Formula  Space group  Method  Remark  Excess enthalpy over a mechanical mixture of Cmcm Ba4BiAs and Cmcm Ba4BiP [meV atom⁻¹]
orthorhombic Ba8Bi2AsP  Amm2  LDA  doubtful: it includes the strain energy of another functional's geometry  0.020